Relaxed structures from a DFT study of an As vacancy near the interface of Al2O3 on Ga-terminated GaAs(001)

They can include metastable forms and reference structures, such as a clean host or a free molecule. Learned potentials proposed many of the starting structures, and made any amorphous part.

A periodic cell (Al112As95Ga112H4O190, charge -3), relaxed in HSE06:
513
Lattice="11.3358 11.3358 0 -11.3358 11.3358 0 -0.0466 0.1965 31.2178" pbc="T T T"
O 1.746 4.085 0.223
Ga -2.667 8.695 0.158
Ga 8.673 8.694 0.159
Ga -8.765 8.826 0.23
Ga 2.569 8.829 0.229
O 1.746 15.427 0.22
Ga -11.198 11.256 0.322
Ga 0.136 11.26 0.323
Ga -3.166 14.084 0.263
Ga 8.17 14.088 0.256
Ga -5.528 16.836 0.33
Ga 5.805 16.841 0.325
Ga -6.07 11.809 0.488
Ga 5.266 11.816 0.485
Ga 2.867 2.908 0.974
Ga 2.866 14.251 0.974
As -1.52 4.295 1.383
As -1.517 15.632 1.391
As 1.26 7.156 1.465
As -4.267 7.269 1.487
As 7.075 7.266 1.489
As 1.261 18.493 1.474
As -7.236 10.059 1.704
As -1.441 10.056 1.738
As 4.103 10.064 1.699
As 9.9 10.052 1.741
As -9.988 12.671 1.918
As 1.347 12.68 1.918
As -4.37 12.8 1.874
As 6.968 12.807 1.871
As 4.375 4.44 1.959
As 4.372 15.786 1.959
Ga -2.87 5.742 2.929
Ga -2.868 17.076 2.941
Ga -0.113 2.967 2.999
Ga 2.695 5.85 3.04
Ga -5.72 8.616 3.019
Ga 5.615 8.613 3.007
Ga -0.114 14.305 3.013
Ga -0.034 8.534 3.06
Ga 2.702 17.198 3.056
Ga -0.024 19.874 3.074
Ga -2.885 11.379 3.208
Ga 8.457 11.386 3.197
Ga -8.538 11.356 3.316
Ga 2.795 11.358 3.307
Ga -5.634 14.3 3.349
Ga 5.707 14.313 3.339
As 1.33 4.353 4.444
As -1.482 7.125 4.444
As -1.481 1.56 4.513
As -7.168 7.245 4.48
As 4.168 7.234 4.457
As -4.335 9.966 4.544
As 7.01 9.966 4.531
As -1.493 12.904 4.515
As 1.336 15.698 4.457
As -1.472 18.464 4.456
As -4.2 4.446 4.581
As 1.33 9.928 4.581
As -7.122 12.845 4.632
As 4.217 12.854 4.619
As -4.192 15.766 4.58
As 1.341 21.261 4.603
Ga -0.051 0.11 5.943
Ga -0.064 5.749 5.914
Ga -5.73 5.834 5.933
Ga 5.591 5.803 5.907
Ga -2.884 8.535 5.928
Ga 8.461 8.55 5.925
Ga -0.077 11.434 5.926
Ga -0.052 17.095 5.938
Ga -2.858 2.953 5.983
Ga 2.736 2.957 5.954
Ga -8.515 8.609 6.033
Ga 2.787 8.576 5.985
Ga -5.697 11.424 6.035
Ga 5.634 11.415 5.998
Ga -2.872 14.273 6.018
Ga 2.753 14.3 5.953
As 4.197 4.366 7.321
As -1.486 10.002 7.317
As 9.876 9.998 7.338
As 1.356 12.844 7.342
As 4.197 15.723 7.342
As 1.37 1.499 7.379
As -1.454 4.351 7.379
As -4.332 7.215 7.398
As 1.352 7.156 7.356
As 7.017 7.184 7.351
As -7.12 10.03 7.444
As 4.195 10.006 7.387
As -4.287 12.86 7.414
As 7.049 12.86 7.378
As -1.443 15.691 7.387
As 1.37 18.506 7.378
Ga -0.057 2.916 8.786
Ga -2.904 5.761 8.779
Ga 2.781 5.751 8.767
Ga -0.072 8.597 8.766
Ga 5.612 8.588 8.802
Ga -2.918 11.334 8.825
Ga 2.76 11.421 8.793
Ga 8.475 11.418 8.772
Ga -5.818 14.23 8.826
Ga -0.053 14.243 8.795
Ga 5.6 14.285 8.78
Ga -2.909 17.09 8.786
Ga 2.817 17.142 8.817
Ga -0.011 19.963 8.819
Ga -5.62 8.72 8.918
Ga -8.466 11.528 8.893
As 1.363 4.333 10.158
As -1.508 7.194 10.18
As 4.18 7.18 10.205
As -7.126 7.253 10.231
As 1.346 10.004 10.22
As 7.052 10.014 10.18
As -1.466 12.811 10.162
As 4.192 12.842 10.186
As 9.874 12.814 10.216
As -4.324 15.674 10.169
As 1.379 15.684 10.158
As 7.016 15.682 10.22
As -1.477 18.525 10.178
As -9.91 10.026 10.251
As -4.408 10.243 10.387
As -6.96 12.741 10.365
Ga -0.051 5.769 11.532
Ga -2.96 8.67 11.536
Ga -8.532 14.203 11.491
Ga 5.606 5.749 11.614
Ga -5.72 5.826 11.633
Ga 8.443 8.589 11.622
Ga 5.635 11.421 11.594
Ga -3.046 14.078 11.578
Ga 8.414 14.207 11.622
Ga 2.741 14.251 11.586
Ga -0.039 17.099 11.577
Ga -0.006 0.097 11.665
Ga 2.764 8.582 11.663
Ga -0.089 11.425 11.652
Ga -8.415 8.722 11.785
As -1.44 4.315 12.93
As 4.088 4.361 12.942
As -1.49 15.595 12.859
As 1.319 7.125 13.04
As 6.982 7.229 13.042
As -1.458 9.926 13.046
As 4.246 10.027 13.035
As -6.827 10.238 12.963
As 4.146 15.689 12.953
As 1.368 18.495 13.029
As -1.445 21.304 13.048
As 1.422 1.526 13.057
As -4.349 7.286 13.056
Ga -4.41 12.736 13.147
As 6.994 12.795 13.098
As 1.359 12.857 13.051
Ga -2.86 5.776 14.234
Ga -2.875 17.023 14.231
Ga -5.978 14.174 14.323
Ga -0.035 2.966 14.416
Ga 2.755 5.704 14.432
Ga -3.004 11.21 14.431
Ga -8.387 11.415 14.406
Ga 2.864 11.484 14.433
Ga -0.133 14.286 14.418
Ga 5.478 14.282 14.399
Ga 2.742 17.024 14.444
Ga -0.037 8.574 14.476
Ga 8.443 11.306 14.482
Ga -0.023 19.895 14.493
Ga 5.548 8.597 14.575
Ga -5.861 8.669 14.572
As -4.417 15.698 15.522
As -4.347 4.43 15.583
As -1.509 7.044 15.839
As -9.759 9.94 15.781
As 1.566 9.949 15.785
As -1.527 12.759 15.759
As 9.879 12.816 15.789
As -1.518 18.342 15.803
As 4.004 7.186 15.887
As 1.312 15.616 15.934
As 4.005 18.484 15.892
As 1.359 4.302 15.961
As -7.293 12.969 16.035
As 4.102 12.977 15.99
As -4.261 9.893 16.131
As 7.088 9.942 16.072
Ga -3.158 14.184 16.868
Ga 8.221 14.204 16.884
Ga 5.627 5.786 17.017
Ga -11.118 11.503 16.977
Ga 0.185 11.522 16.962
Ga 5.607 17.112 17.065
Ga -5.557 11.703 17.203
Ga 5.809 11.721 17.208
Ga 0.151 5.96 17.314
Ga 0.134 17.285 17.309
Ga -3.131 19.334 17.323
Ga -3.163 8.009 17.359
Ga 2.369 2.685 17.612
Ga 2.347 14.051 17.587
Ga 2.653 19.835 17.614
Ga 2.649 8.557 17.655
O 6.663 7.142 17.945
O 0.907 7.66 17.918
O -4.383 13.09 17.908
O 6.988 13.099 17.899
O 0.895 18.975 17.909
O -4.684 7.094 17.992
H 5.012 16.026 18.074
H -6.322 16.099 18.068
O -10.098 12.562 18.218
O 1.27 12.561 18.184
O -0.175 10.394 18.435
O -2.656 14.984 18.449
O -0.2 21.729 18.439
O -2.626 3.658 18.464
O -7.046 8.36 18.662
O 4.308 8.372 18.663
O -6.56 11.168 18.696
O 4.803 11.196 18.688
Al -0.236 8.685 18.804
Al -0.223 20.021 18.799
O -0.086 5.065 18.93
O -1.91 7.985 18.878
O -0.111 16.394 18.922
O -1.908 19.334 18.851
O 2.798 3.863 19.024
O 2.785 15.208 19.005
O -9.061 9.965 19.242
O 2.318 9.978 19.217
Al -5.532 7.599 19.549
Al 5.819 7.606 19.525
Al 1.116 11.28 19.533
Al -3.805 13.763 19.487
Al 7.55 13.768 19.495
Al -10.242 11.276 19.555
Al -1.31 3.865 19.685
Al -1.34 15.196 19.673
Al -7.373 9.725 19.773
Al 4.007 9.735 19.784
Al 4.373 15.379 20.048
Al 1.378 4.735 20.111
Al -6.12 12.074 20.088
Al 5.219 12.105 20.09
O -4.97 15.101 20.091
O 6.395 15.103 20.091
Al -6.962 15.341 20.07
Al 1.355 16.066 20.107
O 4.951 6.066 20.247
O 4.919 17.376 20.232
O 1.897 6.572 20.29
O -4.417 12.056 20.33
O 6.924 12.071 20.328
O -2.23 13.637 20.331
O 9.123 13.639 20.338
O 1.872 17.905 20.286
O 0.327 3.162 20.373
O -3.999 6.901 20.429
O 0.312 14.49 20.356
O -3.987 18.246 20.395
O -5.262 9.272 20.477
O 6.064 9.289 20.466
Al -2.459 7.679 20.583
O -0.01 8.585 20.588
Al -2.448 19.021 20.562
O -0.037 19.907 20.586
O -6.984 13.52 20.669
O 4.352 13.55 20.662
Al -4.108 5.189 20.812
O -0.441 11.276 20.782
O 10.892 11.269 20.79
Al -4.139 16.539 20.8
O -2.292 4.909 20.867
O -2.318 16.241 20.857
Al 3.481 6.682 21.038
O -9.489 12.207 21.02
O 1.853 12.211 20.998
Al 3.457 18.004 21.035
O -2.594 9.359 21.12
O 8.733 9.361 21.11
O -7.523 8.42 21.169
O 3.809 8.441 21.178
Al -4.004 10.482 21.211
Al 7.328 10.49 21.208
O -7.056 10.979 21.186
O 4.285 11.008 21.179
O 3.116 4.64 21.283
O 3.089 15.975 21.273
Al 0.59 7.065 21.402
Al 9.734 12.45 21.364
Al -1.608 12.45 21.354
Al 0.568 18.391 21.402
Al -0.924 9.787 21.581
O 0.288 16.619 21.646
Al -0.936 21.117 21.584
Al 0.897 2.197 21.679
O 0.312 5.293 21.655
Al 0.888 13.527 21.663
Al -7.938 12.477 21.797
Al 3.394 12.507 21.794
O -1.447 7.135 22.055
O -1.461 18.466 22.052
Al -6.315 9.261 22.218
Al 5.024 9.263 22.23
O -2.772 11.568 22.238
O 8.564 11.567 22.238
Al -1.339 5.265 22.386
Al -1.363 16.595 22.378
O -4.582 5.197 22.532
O -4.586 16.54 22.529
O -0.57 1.829 22.634
O -0.575 13.167 22.625
O 2.145 2.751 22.831
O 2.147 14.075 22.814
O 3.548 6.545 22.918
O -4.864 10.315 22.855
O 6.472 10.318 22.853
O 3.541 17.87 22.915
Al 2.981 4.472 23.033
O 1.057 7.681 23.013
O -5.307 7.865 23.044
O 6.033 7.868 23.044
Al 2.98 15.805 23.024
O 1.048 19.008 23.009
O -2.313 3.854 23.322
Al -5.95 6.177 23.322
Al 5.386 6.181 23.326
O -0.588 9.679 23.323
O -4.667 13.445 23.27
O 6.676 13.443 23.271
O -2.323 15.187 23.316
O -0.593 21.01 23.324
O -7.356 12.186 23.449
O 3.98 12.194 23.446
Al -4.113 15.131 23.507
Al 7.232 15.128 23.512
O -7.616 9.399 23.594
O 3.728 9.406 23.602
O -6.708 15.704 23.631
O 4.626 15.7 23.624
Al -0.681 7.62 23.814
Al 2.655 7.918 23.778
Al -3.682 11.677 23.757
Al 7.656 11.678 23.758
Al -0.689 18.949 23.814
Al 2.649 19.247 23.772
Al -1.498 2.454 24.003
O -0.701 5.826 24.024
Al -1.504 13.788 23.995
O -0.712 17.155 24.018
Al -4.215 8.869 24.084
Al 7.126 8.867 24.087
O -9.849 12.015 24.275
O 1.486 12.016 24.27
Al -6.008 12.952 24.272
Al 5.33 12.954 24.27
Al -8.26 10.888 24.443
Al 3.077 10.895 24.441
Al 0.376 10.661 24.464
O 2.022 15.769 24.55
Al 0.376 21.995 24.463
Al 1.532 2.569 24.606
O 2.024 4.442 24.561
O -3.1 10.188 24.582
O 8.238 10.188 24.581
Al 1.528 13.902 24.597
O -2.564 7.81 24.685
O -2.567 19.145 24.685
O -2.58 12.726 24.84
O 8.758 12.726 24.841
O -0.182 3.082 24.961
O 1.762 9.691 25.005
O -0.186 14.415 24.953
O 1.758 21.02 25.002
O -6.033 6.276 25.077
O 5.305 6.28 25.081
O -4.922 11.832 25.209
O 6.415 11.832 25.209
O -4.519 15.544 25.16
O 6.818 15.543 25.16
Al -0.463 4.803 25.39
Al -6.327 15.788 25.411
Al 5.009 15.786 25.406
Al -0.47 16.135 25.386
O 2.326 7.185 25.463
Al -1.855 9.376 25.495
O -6.662 13.977 25.518
O 4.677 13.978 25.517
O 2.321 18.515 25.456
Al -1.854 20.71 25.495
O -0.314 8.17 25.561
O -5.229 8.953 25.625
O 6.109 8.955 25.627
O -0.318 19.499 25.561
O -0.728 10.771 25.819
O -0.727 22.104 25.819
O -7.353 11.388 25.924
O 3.984 11.393 25.922
Al 2.244 5.464 26.01
Al 2.241 16.792 26
Al 1.334 8.465 26.215
Al 1.332 19.795 26.213
O -1.942 5.128 26.324
Al -5.481 7.328 26.334
Al 5.857 7.33 26.339
O -1.944 16.463 26.324
O 2.021 2.292 26.367
Al -5.691 10.523 26.367
Al 5.644 10.526 26.366
Al -3.547 12.48 26.412
Al 7.789 12.48 26.413
O 2.019 13.629 26.361
Al -2.374 7.098 26.493
Al -2.373 18.432 26.494
O 3.753 4.87 26.639
Al -7.641 13.053 26.593
Al 3.694 13.058 26.591
O 3.75 16.203 26.632
Al -3.728 4.567 26.715
O 0.624 5.232 26.729
Al -3.729 15.902 26.715
O 0.622 16.563 26.721
O -3.994 6.503 26.815
O -3.994 17.84 26.819
O -3.421 14.109 27.035
O 7.916 14.109 27.034
O -2.454 8.907 27.093
O -2.453 20.242 27.094
Al -0.804 11.077 27.547
Al 10.532 11.075 27.547
O -6.723 7.238 27.577
O 4.616 7.241 27.584
O -4.654 11.486 27.604
O 6.681 11.488 27.604
O 2.081 9.019 27.74
O 2.081 20.351 27.736
Al 0.854 2.292 27.764
O -6.514 9.842 27.841
O 4.82 9.845 27.84
O -2.263 12.016 27.791
O 9.073 12.015 27.791
Al 0.854 13.629 27.76
O -5.295 15.865 27.786
O 6.039 15.865 27.783
O -0.667 3.157 27.983
O -1.391 6.913 27.984
O -10.647 11.886 28.014
O 0.689 11.888 28.012
O -0.668 14.493 27.981
O -1.39 18.247 27.984
Al -0.936 5.173 28.082
Al -0.938 16.506 28.082
O -6.992 13.007 28.207
O 4.343 13.011 28.205
Al 4.499 16.878 28.248
Al 4.501 5.544 28.255
Al -2.327 2.65 28.418
Al -7.6 8.54 28.377
Al 3.737 8.544 28.379
Al -2.328 13.984 28.419
O -0.328 9.695 28.505
O -0.328 21.028 28.504
O -2.726 4.513 28.716
O -2.724 15.847 28.718
Al -1.678 8.543 28.759
Al -6.512 11.313 28.768
Al 4.824 11.317 28.767
Al -1.677 19.876 28.76
Al -9.917 10.348 28.912
Al 1.419 10.352 28.913
O 1.86 2.836 29.1
O 3.014 5.393 29.085
O 1.859 14.174 29.097
O 3.013 16.728 29.08
Al -3.646 11.453 29.211
Al 7.691 11.453 29.21
Al -4.399 4.857 29.274
O -8.321 11.293 29.274
O 3.016 11.297 29.275
Al -4.396 16.191 29.277
Al -8.206 13.051 29.524
Al 3.13 13.055 29.523
O 0.091 5.337 29.57
O 0.09 16.673 29.569
O -5.669 6.019 29.724
O 5.669 6.016 29.729
O -2.914 9.842 29.706
O 8.423 9.842 29.707
Al 1.709 4.576 29.773
Al 1.708 15.913 29.769
O -3.046 13.182 29.868
O 8.29 13.183 29.866
O -7.84 8.49 30.05
O 3.501 8.495 30.052
O -5.33 11.451 30.073
O 6.007 11.455 30.072
H -0.556 0.964 30.401
H -0.552 12.307 30.401
O -1.554 7.722 30.455
O -1.551 19.057 30.457
O 1.176 10.152 30.694
O 1.175 21.483 30.693
O -4.417 15.566 30.911
O 6.913 15.566 30.907
O -7.399 13.305 31.04
O 3.936 13.311 31.04
Ga -0.476 6.256 31.133
Ga -0.474 17.589 31.137
